First-principles data

According to DFT-r2SCAN, F-43m InSb containing 4.5×10²⁰ cm⁻³ of Sn_In defects (3.12% of In sites) (ordered array of charge-neutral dopants, undoped lattice constants from r2SCAN+rVV10) (remark: not checked against measurements) has a difference in Fermi level depth in the conduction band (with SOC minus without, undoped host, rigid bands, equal electron count) of -0.122 eV.

At the DFT-r2SCAN level, Si$_{3}$Ge (space group P-4m2) in which Bi replaces 3.12% of the Ge atoms (3.8×10²⁰ cm⁻³) (ordered alloy host at its undoped r2SCAN lattice constants, with a periodic neutral impurity array) (remark: not checked against measurements) shows a difference in Fermi level depth in the conduction band (with SOC minus without, undoped host, rigid bands, equal electron count) of -0.001 eV.

At the DFT-r2SCAN level, cubic BN (F-43m) doped with Sn on 1.56% of the B sites (1.3×10²¹ cm⁻³) (neutral dopants on a regular lattice, r2SCAN cell of the dopant-free crystal) (remark: not checked against measurements) shows a difference in Fermi level depth in the conduction band (with SOC minus without, undoped host, rigid bands, equal electron count) of 0.000 eV.